intermetallic La₂Ru₂Al (space group C2/c) was studied in r2SCAN meta-GGA, where its mean distance from Al to its 4 nearest neighbours equals 2.588 Å.